First-principles data

Formula & Space group & System & Functional & Remark & Result & lab value \\
\hline
monoclinic Hf$_{5}$ZrN$_{6}$ & No. 10 & - & PET-OMat-S (machine-learned potential) & without LO-TO splitting & maximum zone-center phonon frequency (no LO-TO splitting) 517 1/cm & - \\
TiNb2TaC4 & P2/m & +3.6% uniaxial strain along [010] & PET-MAD-S 1.6 (machine-learned potential) & without LO-TO splitting & maximum zone-center phonon frequency (no LO-TO splitting) 669 1/cm & - \\
trigonal TiTaNb$_{2}$N$_{4}$ & No. 156 & +3% biaxial strain parallel to (0001), zero out-of-plane strain & r2SCAN & - & near-Fermi-level density of states (DOS, window half-width ≈ 0.2 eV) 0.318 states/eV per atom; strain energy per atom 44.50 meV/atom; mean in-plane normal stress in the tension-positive convention 21.37 GPa & - \\
rhombohedral CoNiSi$_{2}$P$_{2}$ & No. 160 & - & PBE & - & crystallographic density D$_{x}$ 4.879 g/cc; nearest-neighbor distance averaged over all atoms 2.324 Å; unit-cell edge length a 3.935 Å; unit-cell parameter c 17.95 Å; mean bond length between the P site and its 10 nearest neighbours 2.577 Å & - \\
Cs4HgNi3F12 & R-3m & - & PBE & doubtful & electron effective mass m* 8.06 m0 & - \\
ThCr2Si2-type LaCo2Si2 & I4/mmm & - & revPBE & - & near-Fermi-level density of states (DOS, window half-width ≈ 0.2 eV) 0.818 states/eV per atom & - \\
monoclinic AgCu$_{5}$Sn$_{2}$ & No. 6 & +0.8% [001] uniaxial strain & LDA & - & near-Fermi-level density of states (DOS, window half-width ≈ 0.2 eV) 0.259 states/eV per atom; strain energy per atom 0.193 meV/atom; uniaxial stress (tension positive) 0.579 GPa & - \\
tetragonal Mg$_{2}$CdZnO$_{4}$ & No. 123 & - & r2SCAN & - & unit-cell edge length a 4.396 Å; unit-cell parameter c 4.399 Å; crystallographic density D$_{x}$ 5.673 g/cc; nearest-neighbor distance averaged over all atoms 2.198 Å & - \\
cubic MgTi$_{2}$O$_{4}$ & No. 227 & - & r2SCAN & - & unit-cell edge length a 8.462 Å; crystallographic density D$_{x}$ 4.035 g/cc; nearest-neighbor distance averaged over all atoms 1.979 Å; minimum first-shell coordination distance d$_{min}$ of Ti 2.050 Å; maximum first-shell Ti–neighbour separation r$_{max}$ 2.050 Å & a = 8.474 Å (spinel, normal spinel), density 4.05 g/cm³ (spinel, pycnometry) \\
InAlAsSb & Pmm2 & - & PBE & doubtful: the gap is so narrow that the bands may be crossed or inverted & calculated lowest direct band-gap energy E$_{dir}$ 0.050 eV & - \\
hexagonal Ca$_{5}$ZnO$_{6}$ & No. 187 & - & PBE+rVV10L & - & harmonic mean of the directional hole effective masses 3.614 m0 & - \\
SnO & - & nanosheet & HSE06@PBE & - & calculated energy gap 3.30 eV & - \\
Ta2NbN3 & P-6 & - & SCAN & doubtful: it includes the strain energy of another functional's geometry & enthalpy of formation -1.33 eV atom⁻¹ & - \\
monoclinic TiNb$_{2}$Mo$_{5}$ & No. 8 & -2.4% biaxial strain parallel to (001), zero out-of-plane strain & MACE-MPA-0 (machine-learned potential) & - & strain energy per atom 37.58 meV/atom; mean in-plane normal stress in the tension-positive convention -16.32 GPa & - \\
tetragonal CoAg$_{3}$Cu$_{2}$ & No. 99 & 1.5 GPa & PET-OMat-S (machine-learned potential) & - & V/N 14.5 Å³/atom & - \\
cubic EuB$_{6}$ & No. 221 & - & PET-OMat-S (machine-learned potential) & without LO-TO splitting & maximum zone-center phonon frequency (no LO-TO splitting) 1245 1/cm & highest zone-centre phonon 1238 cm⁻¹ (300 K, A1g, highest of the Raman-active modes, Raman scattering) \\